First-principles data

HSE06 predicts that an undercoordinated Si atom with three O neighbours near the interface in model 4 of SiO2 on Si(001) (3.8 Å into the amorphous SiO2 from interface 1, total charge +1, reaction: Si-H + H on an anion → bare Si + H2) (remark: one path at one site in one model; the bonds that change differ from those named; the reactants have a lower arrangement; this method missed its lab check) has an energy of the initial state relative to the neutral dangling bond alone, H2 in the gas and a hole at the valence edge of Si of -0.98 eV. r2SCAN+rVV10 gives the reaction Al-O + H2 → Al-H + H-O of one molecule with one Al-O bond in non-crystalline LaAlO3 (at one 1.76 Å bond picked for a low transition state, with the attacked Al bonded to 4 O, and the leaving O to 1 Al and 3 La at angles of 84°, 123° and 131° to the bond, at the transition state) (remark: a learned potential made the glass; other bonds change too; the attacked bond doesn't fully break; a higher saddle may lie on the way) a Bader charge of the attacked Al of 2.48 e, a Bader charge of the leaving O of -1.44 e, a Bader charge of the molecule's attacking H of -0.52 e and a Bader charge of the transferred H of 0.40 e. harmonic transition-state theory on rev-vdW-DF2 predicts that CCCHCHO* + O* -> CCCHCO* + OH* on Ir (100) (remark: this method missed its lab check on barriers) has a log10 of the forward rate constant in s⁻¹ (200 °C, per site at unit coverages) of -0.3, a log10 of the forward rate constant in s⁻¹ (300 °C, per site at unit coverages) of 2.0, a log10 of the forward rate constant in s⁻¹ (400 °C, per site at unit coverages) of 3.7 and a log10 of the backward rate constant in s⁻¹ (300 °C, per site at unit coverages) of -1.0. r2SCAN predicts that Ga migration by the vacancy mechanism in cubic Y2O3 (space group Ia-3) (path: the lowest for long-range travel, on Y's site, paired with a vacancy of Y, charge -3) (remark: a rival form or path lies close; not checked against measurements) has a lowest principal value of the saddle's elastic dipole less the ground state's orientation average (positive if it expands the crystal) of -4.0 eV, a middle principal value of the saddle's elastic dipole less the ground state's orientation average (positive if it expands the crystal) of 12.6 eV and a highest principal value of the saddle's elastic dipole less the ground state's orientation average (positive if it expands the crystal) of 15.6 eV. harmonic transition-state theory on r2SCAN+rVV10//rev-vdW-DF2 gives SiHN(CH3)2* dissociation into N(CH3)2* and SiH* on the Si/Ti-terminated Ti5Si3(0001) surface (remark: the same calculation in rev-vdW-DF2 missed its lab check on barriers; run without spin, with rev-vdW-DF2's change with spin added; the program warned about an electronic state) a log10 of the forward rate constant in s⁻¹ (200 °C) of 2.1, a log10 of the forward rate constant in s⁻¹ (300 °C) of 4.2, a log10 of the forward rate constant in s⁻¹ (400 °C) of 5.6 and a log10 of the backward rate constant in s⁻¹ (300 °C, per site at unit coverages) of 3.1. RPBE ΔSCF on r2SCAN+rVV10 geometries gives a Cl atom (in Cl3W; bonded to W) of the adsorbed product of the step WCl4* → WCl3* + Cl* (earlier: WCl5 dissociates at its bond to Cl) on adsorbate-free Rh(111) (coverage = 1.01/nm2) (remark: its lab check passed, but had no case like this; the product may have lower forms) a core-level Cl 2p3/2 binding energy (from the Fermi level, calibrated to one measured line) of 198.11 eV. r2SCAN molecular dynamics gives one impact of a neutral 50 eV Ar atom on bare Mo(110) (incident along the normal, on a line that passes 1.56 Å from Mo at the top and 1.68 Å from Mo at the top, slab at 0 K) (remark: one trajectory, not a mean) a greatest depth of the Ar (below the host's highest atom, negative above it) of 0.89 Å, a closest approach of the projectile to any Mo atom of 1.46 Å and a greatest recoil energy of any of the slab's Mo atoms of 20.42 eV. rev-vdW-DF2 predicts that SiH3SiH2SiH2* on Si-terminated tetragonal MoSi2(112) with I* preadsorbed at 5.6 nm⁻² (A = 1.24 nm²) (remark: the surface itself rearranges; the layer rearranges into a higher form than its reference, and a lower one may exist; the search may have missed a lower arrangement of the layer) has a net Bader charge on the adsorbate of 0.07 e, a work function change on adsorption of -0.17 eV and a highest harmonic wavenumber of the adsorbate of 2158 cm-1. HISS predicts that interstitial oxygen close to the interface of m-HfO2(001) with amorphous SiO2 (monoclinic HfO2 region, 0.1 Å from interface 1, coordination changing from 1 O at q = +2 to 2 Si at q = -2) (remark: one site in one model; shallow levels aren't counted; includes a wider rearrangement of the stack; the defect moves or rebonds away from this site; its depth differs with its charge) has a stable charge with the Fermi level at the VBM of monoclinic HfO2 of 2 e and a stable charge with the Fermi level at the CBM of monoclinic HfO2 of -2 e. rev-vdW-DF2 predicts that the reaction Hf(NH2)Cp2* → HfCp2* + NH2* on Hf/N-terminated HfN(100) has a Hf-N distance in the transition state (breaking bond) of 3.25 Å, a magnitude of the transition state's imaginary frequency (rigid slab) of 218 cm-1, a net Bader charge on the adsorbate in the transition state of -0.64 e and a zero-point correction to the forward barrier of 0.08 eV. r2SCAN with half a core hole predicts that an O atom (neighbours Ga at 1.84 Å (which has 4 O), Ga at 1.85 Å (4 O), Ga at 2.11 Å (6 O); 3.77 Å from the defect) at an O vacancy (charge +2; the missing O was bonded to 3 Ga; nearest metals Ga at 1.6 Å, Ga at 2.5 Å, Ga at 2.7 Å, Ga at 3.2 Å and Ga at 3.3 Å) in amorphous Ga2O3 (a-Ga2O3) (remark: such values missed their lab check; a learned potential made the glass) has a shift of the onset of the O K-edge absorption (relative to the same atom without the defect) of 0.32 eV and a shift of the centroid of the O K-edge absorption (relative to the same atom without the defect) of 0.16 eV. rev-vdW-DF2 gives the band of the O-H stretch of OH bonded to Ga and In (one mode per cell) at the reacting site before the step O-HfCl3* + H2O → O-HfCl2(OH)* + HCl (earlier: HfCl4 binds at O-H and loses Cl as HCl) on amorphous InGaZnO4 slab bearing 6.9 OH per square nanometer of surface (simulation cell of 1.2 nm²) (remark: such values missed their lab check in r2SCAN+rVV10; one small patch, and a learned potential made the glass; other bonds also changed, which the equation doesn't show) a harmonic wavenumber of 3629 cm-1.